crystal, space group, case, theory, result
PbSrBiSbO6, "F-43m, #216", -, DFT-r2SCAN, mean electron effective mass 0.35 m_e
Nb2MoTe6, "C2/m, #12", -1% (100) biaxial strain, rev-vdW-DF2, calculated band gap 0.0 eV
CoNi3Al2, "Pmmm, #47", ++− spin pattern, AM05, net magnetic moment 0.1 μB/atom
Cu2AgAsSeS3, Cm, -, DFT-PBEsol, density 5.072 g/cm³; mean distance to the nearest neighbour 2.304 Å; lattice constant a 7.818 Å; lattice constant b 7.813 Å; lattice constant c 6.472 Å; β of the conventional cell 126.5 °
Sc4In3N7, "I4/mmm, #139", under 12 GPa, mBEEF, calculated smallest direct gap 1.101 eV
W6Ru7, "R-3m, #166", -, PET-OMat-S (machine-learned potential), formation energy 0.2 eV/atom
C15H26O3S, "P1, #1", under 0.5 GPa, rVV10, longest distance from O to its first shell of neighbours 1.552 Å; change in volume -3.240 %
PtCoNi2B4, "Pm, #6", -, PET-OMat-S (machine-learned potential), shear modulus (Hill average) 91.84 GPa; Young's modulus (Hill average) 247.3 GPa; Poisson's ratio (Hill average) 0.346; longitudinal speed of sound in a polycrystal 6.289 km/s; transverse speed of sound in a polycrystal 3.050 km/s; elastic Debye temperature 495.8 K
Pb4MnSe4Te, "I-4, #82", -, PET-OMat-S (machine-learned potential), shear modulus (Hill average) 13.03 GPa; Young's modulus (Hill average) 34.44 GPa; elastic constant C11 59.39 GPa; elastic constant C12 26.30 GPa; elastic constant C13 23.51 GPa; elastic constant C33 35.02 GPa
Nb4Mo3Ni2, "P-3m1, #164", -, PET-OMat-S (machine-learned potential), volume 16 Å³/atom
CoRhPtNi, "Pmmm, #47", -, DFT-PBEsol, volume 13 Å³/atom
copper molybdate (CuMoO4), "Cmcm, #63", -, DFT-PBEsol, largest spin moment on one atom 0.608 μB
BaCuPSe4, I-4, -, DFT-r2SCAN, mean electron effective mass 1.49 m_e
InTiTe2, "P4/mmm, #123", -, DFT-r2SCAN, density 6.279 g/cm³; mean distance to the nearest neighbour 3.010 Å; lattice constant a 4.257 Å; lattice constant c 6.097 Å; mean distance from the Ti site to its 6 nearest neighbours 3.023 Å
CaPtSb2, "P4/nmm, #129", -, DFT-r2SCAN, density of states within about 0.2 eV of the Fermi level 0.396 states/eV per atom
Sc5Co4Sn, "P4/mmm, #123", -, PET-OMat-S (machine-learned potential), elastic constant C44 42.15 GPa; Poisson's ratio (Hill average) 0.294; longitudinal speed of sound in a polycrystal 5.200 km/s; transverse speed of sound in a polycrystal 2.808 km/s; elastic Debye temperature 364.2 K